Computed values

formula & symmetry & system & theory & remark & result \\
\hline
one added water molecule (whole or as two hydroxyls) in amorphous Ga-Zn oxide (Ga:Zn = 2:1) & - & at a site beside a void where it rests at charge 0 as two hydroxyls, with O bonded to Zn at 2.03 Å, Zn at 2.10 Å, Zn at 2.11 Å, and O bonded to Ga at 1.88 Å, Zn at 2.09 Å & HSE06 (relaxed in HSE06) & a learned potential made the glass; not checked against measurements, and a related check on crystals missed; one site in one model & total energy of the two-hydroxyl configuration minus that of the molecular configuration -0.26 eV \\
bare Cu(111) surface & - & reaction Hf(OiPr)4 → Hf(OiPr)3* + OiPr* (Hf(OiPr)4 = tetraisopropoxohafnium), A = 1.48 nm² per cell & r2SCAN+rVV10 & not checked against measurements & ΔE, separated reactants → adsorbed products -1.75 eV \\
overlayer of C6H6 on Si-terminated Mo5Si3(110) & - & in-plane cell area 1.01 nm² & rev-vdW-DF2 & - & surface work function at 1.0 adsorbates/nm² 4.55 eV; mean Bader charge per adsorbate at 1.0 per nm² 0.01 e; surface work function at 2.0 adsorbates/nm² 4.21 eV; mean Bader charge per adsorbate at 2.0 per nm² -0.72 e; surface work function at 3.0 adsorbates/nm² 4.22 eV; mean Bader charge per adsorbate at 3.0 per nm² -0.49 e \\
the aqueous cleavage of the Ge-Ge bond of GeH(SiH3)2-GeH3 (a cluster model of SiGe) by F⁻ & - & 3 further explicit waters, etchant at 1 mol/L, direct path with no adduct & PBE0-D3(BJ)/SMD//B3LYP-D4 & this method missed its lab check & G_rel of the reactant complex (RC) at 25 °C, with the infinitely separated reactants set to zero 35.4 kJ mol⁻¹; Gibbs energy of the first transition state relative to the separated reactants (Ge-F forms, Ge-O forms and Ge-Ge breaks, 25 °C) 158.8 kJ/mol; free energy at 25 °C of the bond-cleaved intermediate with a new group on the centre, relative to the isolated reactants 154.4 kJ mol⁻¹; Gibbs free energy of the second transition state (H transfer) relative to the separated reactants at 25 °C 169.7 kJ mol⁻¹; ΔGPC relative to isolated reactants (T = 25 °C) 92.9 kJ mol⁻¹ \\
Cu2O(100) with 5.6 bridging OH per nm² (a model of copper's native oxide) & - & tricarbonyl(trimethylenemethane)ruthenium adsorbed on a full inhibitor layer of bis(dimethylamino)dimethylsilane (bound by SiMe2(NMe2)2 + H* → SiC4H12N* + C2H7N; 1.4 per nm²), less one molecule per cell,, 1.43 nm² cell, gas at 10 Pa & transition-state theory on rev-vdW-DF2//r2SCAN+rVV10 & not checked against measurements; with estimated vibrations & log10 of the equilibrium fractional coverage of the molecular (non-dissociated) precursor state at 250 °C, ignoring its reactions -9.0 \\
fcc Cu(111) / ≈10 Å melt-quenched a-Ti2ON / fcc Cu(111) & - & mean of 3 small samples, listed from the bottom up, close-packed rows parallel, the two leads aligned & r2SCAN & this method missed its lab check; a learned potential made the glass & W_sep (rigid) at the weakest rigid cut 2.43 J/m2; work of separation after relaxation at the weakest rigid cleavage plane 1.53 J/m2 \\
vapor-phase Te(SH) splitting into one tellurium atom and SH & - & - & B2GP-PLYP-D3(BJ)//ωB97X-D3(BJ) & not checked against measurements & bond dissociation energy at 0 K 2.23 eV \\
dissociation of GeHFCl into GeFCl and H in the gas phase & - & - & r2SCAN-D4//ωB97X-D3(BJ) & not checked against measurements & bond dissociation energy at 0 K 1.28 eV \\
amorphous InGaZnO4 of low density (5.24 g/cm³) & - & O atom (neighbours Ga at 1.84 Å (which has 4 O), Ga at 1.88 Å (4 O), In at 2.24 Å (6 O); 3.07 Å from the defect) at an O vacancy holding one H (charge -1; as H on metal; the missing O was bonded to 1 In and 2 Zn; nearest metals Zn at 1.9 Å, In at 2.4 Å, Zn at 2.8 Å, Ga at 3.2 Å and Ga at 3.4 Å) & LAK ΔSCF on r2SCAN geometries & not checked against measurements; a learned potential made the glass; metals trap two of the electrons, and in HSE06 such forms are almost never as stable as charge +1; without the cell's charged background, about 0.2 eV higher per unit of positive charge & O 1s core-level binding energy shift relative to the O average in the defect-free film 0.37 eV \\
the gas-phase ion-pair formation e⁻ + V(SH)4 → V(SH)3⁺ + SH⁻ + e⁻ & - & - & B2GP-PLYP-D3(BJ)//ωB97X-D3(BJ) & not checked against measurements; spin-contaminated & thermochemical threshold Eth(0 K) 8.97 eV \\
β-phase Si3N4 (0001) surface with areal densities of 6.0 NH2/nm² and 6.0 NH/nm² & - & band of the antisymmetric Si-N stretch of NH bonded to two Si (one mode per cell) at the reacting site before the step N-H* + MoCl5 → N-MoCl4* + HCl, in-plane cell area of 1.5 nm² & PBEsol & not checked against measurements; less sure, as it couples to atoms that were held & integrated IR absorption intensity per cell, polarised along the surface normal 2.7 km/mol \\
SiO2(101) surface (α-cristobalite) bearing 4.9 OH/nm² as single silanols & - & reaction O-VOCl2* + H2O → O-VOCl(OH)* + HCl (co-reactant's ligand exchange; following O-H* + VOCl3 → O-VOCl2* + HCl; the grafted V is bonded to one O of the surface), A = 1.63 nm² per surface cell & transition-state theory on HSE06-D3(BJ)//r2SCAN+rVV10 & r2SCAN+rVV10 missed its lab check on barriers; the products lie above the transition state & log10 of the rate in s⁻¹ per unoccupied site for gas-phase reactant at 1 Torr crossing the barrier at 100 °C 1.2; log10 of the rate in s⁻¹ per unoccupied site for gas-phase reactant at 1 Torr crossing the barrier at 200 °C 1.1; log10 of the rate in s⁻¹ per unoccupied site for gas-phase reactant at 1 Torr crossing the barrier at 300 °C 1.0; log10 of the rate in s⁻¹ per unoccupied site for gas-phase reactant at 1 Torr crossing the barrier at 400 °C 1.0; log10 k_ads→TS (k in s⁻¹) at 100 °C 3.9; log10 k_ads→TS (k in s⁻¹) at 200 °C 5.4 \\
Si(111), with one H on each top Si atom, after replacing 0.9 H per nm² by I & - & removal of one surface atom as SiI(g), 1.15 nm² cell & RPBE//r2SCAN+rVV10 & not checked against measurements; an upper bound & energy cost of removal at the easiest site found, with any ligands abstracted from the surface 5.17 eV \\
gas-phase dissociative electron attachment e⁻ + BMe2(NHtBu) → BMe(NHtBu)⁻ + CH3 & - & - & r2SCAN-D4//ωB97X-D3(BJ) & not checked against measurements & thermochemical threshold Eth(0 K) 4.01 eV \\
ring opening of SiF2O(SiH2O), a cluster model of strained SiO2, by HF2⁻ in aqueous solution at the Si–O bond of SiF2-O & - & extra explicit waters: 3, etchant: 1 M, mechanism: associative & r2SCAN-D4/SMD//B3LYP-D4 & this method missed its lab check & ΔG‡(25 °C, largest rise from reactants or any earlier minimum) 36.3 kJ mol⁻¹; log10(k_Eyring/s⁻¹) per bond at 25 °C with 1 mol/L etchant 6.4 \\
As2Se3 & C2/m & interstitial H & DD-RSH-CAM & a lower state may be missing; this method missed its lab check & highest stable charge state 1 e; lowest stable charge state -1 e \\
Hf(0001) substrate with a pseudomorphic Pd coating & - & - & RPBE & the same calculation in r2SCAN+rVV10 missed its lab check on wetting; the slab's magnetism may be an artefact; this method wrongly makes the bulk metal magnetic & film growth energy per atom for ML 1 with unstrained bulk metal as the reference (negative sign = wetting) -1.30 eV; incremental formation energy per atom of layer 2 vs. unstrained bulk metal 0.60 eV; incremental formation energy per atom of layer 3 vs. unstrained bulk metal 0.26 eV; change in surface free energy from the first ML at 0 K, with the metal chemical potential set to the bulk metal -2.30 J/m2 \\
BN(CH3)2/Mo(111) & - & - & rev-vdW-DF2 & - & net adsorbate charge (Bader partitioning of the electron density) -0.64 e; Δφ on adsorption at 1.2 nm² per adsorbate -0.51 eV; highest harmonic wavenumber of the adsorbate 3014 cm^-1 \\
amorphous HfO2 with 6.7×10¹⁴ OH/cm² & - & reaction MoO2Cl2 → MoO2Cl* + Cl* at a full inhibitor layer of aniline (bound by aniline + OH* → C6H6N* + H2O; 4.2 per nm²), supercell area 1.19 nm², p_gas = 10 Pa & transition-state theory on optB88-vdW//r2SCAN+rVV10 & not checked against measurements; an unconfirmed saddle; one patch of a glass that a learned potential made; with estimated vibrations & common logarithm of the forward reaction rate coefficient (per second, from the adsorbed state) at 400 °C 1.5 \\
single N_Ru defect on a site 3.9 Å under the stepped (10-15) surface of Ru & - & N displaced from the lattice site after relaxation & rev-vdW-DF2 & this method missed its lab check on pure metals & ΔE_sub (N from NH3(g) − 3/2 H2(g), Ru to Ru(s)) 3.63 eV \\
polar orthorhombic (Pca21) ZrO2 with Lu on 12.5% of the cation sites and Nb on 12.5% of the cation sites & - & stress-free, one quasi-random Zr24Lu4Nb4O64 cell, lowest unconstrained path found for polarization reversal in 32 formula units & HSE06 on r2SCAN+rVV10 geometries & - & calculated bandgap energy (at the transition state) 4.72 eV \\
amorphous oxide of In and Ga in the atomic ratio 3:1 & - & In atom (bonded to 4 O; to 5 O without the defect; 2.47 Å from the defect) at an O vacancy (charge +2; the missing O was bonded to 2 In and 1 Ga; nearest metals In at 2.5 Å, In at 2.6 Å, Ga at 2.9 Å, Ga at 3.1 Å and In at 3.5 Å) & r2SCAN & such values missed their lab check, which had only other elements; a learned potential made the glass & ¹¹⁵In NQCC (C_Q) -266 MHz; quadrupolar asymmetry 0.78 \\
clean (0001) surface of AlN with aluminum adatoms in a 2×2 pattern & - & reaction SiH4(g) → SiH3* + H* (dissociative adsorption; SiH3 goes to the Al adatom and H to the Al rest atom) at an adatom and the nearest rest atom (bare Al and bare Al), in-plane supercell area of 1.00 nm² & r2SCAN+rVV10 & its k-points omit Γ, so the gap may be too wide & E_HOMO (slab, vs. vacuum, before reaction) -4.51 eV; slab ε_LUMO referenced to the vacuum level (before reaction) -3.00 eV \\
single gas-phase pair of neutral Co and Ta atoms & - & lowest of the calculated electronic states & scalar-relativistic r2SCAN & - & energy of the next electron configuration found above the lowest at 1.6 Å separation 0.20 eV; energy of the next electron configuration found above the lowest at 1.8 Å separation 0.24 eV; energy of the next electron configuration found above the lowest at 2 Å separation 0.24 eV \\